Calculated properties

compound; symmetry; functional; result
Sr₂Pd₂Pb; #15; r²SCAN; "magnitude of the Pd quadrupole coupling constant 170 MHz; max. NQR freq. (Pd) 49.5 MHz; principal component of the electric field gradient at the lead site 7.30 ×10²¹ V/m²; η_Q(Pb) 0.61"
Ir₆Ga₅Al; #71; r²SCAN; "minimum Ir–Ga interatomic distance 2.60 Å; minimum Ir–Al interatomic distance 2.61 Å"
Zr3Ni2Si3; Cmcm; r²SCAN; "Zr 4d partial density of states at the Fermi level per eV per Zr atom 0.63; Ni 3d partial density of states at the Fermi level per eV per Ni atom 0.42; Si 3p partial density of states at the Fermi level per eV per Si atom 0.16"
CuNi₂Ti₃(PO₄)₆; #1; r²SCAN+U; average volume per atom 11.9 Å³ per atom
La3Mo4O16F; P-1; HSE; computed energy gap 5.09 eV
MgRhPd6; P4/mmm; r²SCAN; "ε_2^inter(0.5 eV) 82; ε_2^inter(0.75 eV) 66; ε_2^inter(1 eV) 59; ε_2^inter(1.25 eV) 45; ε_2^inter(1.5 eV) 32; ε_2^inter(2 eV) 22"
La2Ni3Zn; Fmmm; r²SCAN; "L* 82; a* -1; b* value 1; C* 2"
CuInSnS₄; #74; r²SCAN; "dE_g/dP 35.6 meV/GPa; computed band gap volume deformation potential -2.79 eV; computed volume deformation potential of the minimum direct band gap -3.42 eV; bulk modulus (K) 78.6 GPa"
Pd4CuAl3; P4/mmm; r²SCAN; "bandwidth of hyperbolic dispersion 0.00 eV; avg. Im ε_inter for λ from 800 to 2500 nm 18"
Ni₂RhInB; #123; r²SCAN; "electron occupation of the 3d subshell per nickel atom 8.9; Ni 3d-band center vs. E_F (occupied states) -2.15 eV; electron occupation of the 4d subshell per rhodium atom 8.3; Rh 4d-band center vs. E_F (occupied states) -3.36 eV; electron occupation of the 5s subshell per indium atom 1.1; In 5s-band center vs. E_F (occupied states) -6.85 eV"
C₁₁H₂₁O₂P; #2; r²SCAN+rVV10; "E_above_hull 126 meV atom⁻¹; E_coh 4.33 eV atom⁻¹; volumetric mass density 1.24 g/cc"
LuZrF₇; #4; r²SCAN; "electron occupation of the 2p subshell per fluorine atom 5.5; barycentre of the filled part of the F 2p band referenced to the valence band edge E_v -2.11 eV"